Simulation summary

Task: estimate the r2SCAN meta-GGA result for monoclinic Mg6PdZn5 in P2/m, monoclinic.
Answer: Vzz(Pd) 1.37 ×10²¹ V/m², asymmetry parameter of the electric field gradient at Pd 0.93, magnitude of CQ(Pd) 21.9 MHz and highest-frequency Pd NQR line 5.87 MHz

Task: estimate the r2SCAN meta-GGA result for tetragonal ordered TiPdCuIn0.5Al0.5 in P-4m2, tetragonal.
Answer: Vzz(Pd) 2.74 ×10²¹ V/m², asymmetry parameter of the electric field gradient at Pd 0.51, magnitude of CQ(Pd) 43.7 MHz, highest-frequency Pd NQR line 12.5 MHz, Vzz(Cu) 0.83 ×10²¹ V/m² and asymmetry parameter of the electric field gradient at Cu 0.80

Q: What does r2SCAN meta-GGA give for orthorhombic Ca3MnP3 in Imm2, orthorhombic?
A: The Vzz(Mn) is 2.23 ×10²¹ V/m², the asymmetry parameter of the electric field gradient at Mn is 0.83, the magnitude of CQ(Mn) is 17.8 MHz and the highest-frequency Mn NQR line is 4.84 MHz.

Task: estimate the r2SCAN meta-GGA result for rhombohedral Sc4MgRh2Ga in R-3m, rhombohedral.
Answer: Vzz(Ga) 1.31 ×10²¹ V/m², asymmetry parameter of the electric field gradient at Ga 0.00, magnitude of CQ(Ga) 5.41 MHz and highest-frequency Ga NQR line 2.70 MHz

Q: What does r2SCAN+rVV10 give for NiPdTe4 in P2/m?
A: The Vzz(Ni) is -0.92 ×10²¹ V/m², the asymmetry parameter of the electric field gradient at Ni is 0.85, the magnitude of CQ(Ni) is 3.59 MHz, the highest-frequency Ni NQR line is 2.00 MHz, the Vzz(Pd) is 1.95 ×10²¹ V/m² and the asymmetry parameter of the electric field gradient at Pd is 0.28.

Q: What does r2SCAN meta-GGA give for monoclinic Ti4V2Ga3C3 in C2/c, monoclinic?
A: The Vzz(V) is 2.21 ×10²¹ V/m², the asymmetry parameter of the electric field gradient at V is 0.33, the magnitude of CQ(V) is 2.77 MHz and the highest-frequency V NQR line is 0.588 MHz.

Task: estimate the r2SCAN meta-GGA result for Zr2Rh5ZnB2 in P4/mbm.
Answer: Vzz(Zr) -4.20 ×10²¹ V/m², asymmetry parameter of the electric field gradient at Zr 0.01, magnitude of CQ(Zr) 17.9 MHz, highest-frequency Zr NQR line 5.36 MHz, Vzz(Zn) 1.68 ×10²¹ V/m² and asymmetry parameter of the electric field gradient at Zn 0.00

Task: estimate the r2SCAN+U result for monoclinic KCeP4O12 in P21, monoclinic.
Answer: Vzz(K) 2.14 ×10²¹ V/m², asymmetry parameter of the electric field gradient at K 0.73, magnitude of CQ(K) 3.12 MHz and highest-frequency K NQR line 1.70 MHz

Q: What does r2SCAN meta-GGA give for Sr2Bi2O5 in Ima2?
A: The Vzz(Sr) is 7.19 ×10²¹ V/m², the asymmetry parameter of the electric field gradient at Sr is 0.60, the magnitude of CQ(Sr) is 53.0 MHz and the highest-frequency Sr NQR line is 8.57 MHz.

Task: estimate the r2SCAN meta-GGA result for hexagonal Hf4GaC2Se in P-6m2, hexagonal.
Answer: Vzz(Se) 11.0 ×10²¹ V/m² and asymmetry parameter of the electric field gradient at Se 0.00

Task: estimate the r2SCAN+rVV10 result for SrCuTe2Se4 in I-42m.
Answer: Vzz(Sr) -2.49 ×10²¹ V/m², asymmetry parameter of the electric field gradient at Sr 0.00, magnitude of CQ(Sr) 18.4 MHz, highest-frequency Sr NQR line 3.07 MHz, Vzz(Cu) -1.00 ×10²¹ V/m² and asymmetry parameter of the electric field gradient at Cu 0.00

Q: What does r2SCAN meta-GGA give for tetragonal ScFe2NiC in P4/mmm, tetragonal?
A: The Vzz(Ni) is -3.06 ×10²¹ V/m², the asymmetry parameter of the electric field gradient at Ni is 0.54, the magnitude of CQ(Ni) is 12.0 MHz, the highest-frequency Ni NQR line is 6.28 MHz, the Vzz(C) is 0.43 ×10²¹ V/m² and the asymmetry parameter of the electric field gradient at C is 0.82.

Task: estimate the r2SCAN+rVV10 result for monoclinic KEu2I5 in P21/c, monoclinic.
Answer: Vzz(K) -0.77 ×10²¹ V/m², asymmetry parameter of the electric field gradient at K 0.92, magnitude of CQ(K) 1.12 MHz and highest-frequency K NQR line 0.634 MHz

Q: What does r2SCAN meta-GGA give for eta-Ti3NiAl2O?
A: The Vzz(O) is -0.64 ×10²¹ V/m², the asymmetry parameter of the electric field gradient at O is 0.00, the magnitude of CQ(O) is 0.399 MHz and the highest-frequency O NQR line is 0.120 MHz.

Task: estimate the r2SCAN meta-GGA result for RbAcGeO4 in P21/m.
Answer: Vzz(Rb) 3.42 ×10²¹ V/m², asymmetry parameter of the electric field gradient at Rb 0.04, magnitude of CQ(Rb) 11.0 MHz, highest-frequency Rb NQR line 5.52 MHz, Vzz(Ac) 22.9 ×10²¹ V/m² and asymmetry parameter of the electric field gradient at Ac 0.98

Task: estimate the r2SCAN meta-GGA result for tetragonal Rh4PtZn2Sn in P4/mmm, tetragonal.
Answer: Vzz(Rh) 2.16 ×10²¹ V/m², asymmetry parameter of the electric field gradient at Rh 0.75, Vzz(Sn) 1.01 ×10²¹ V/m² and asymmetry parameter of the electric field gradient at Sn 0.00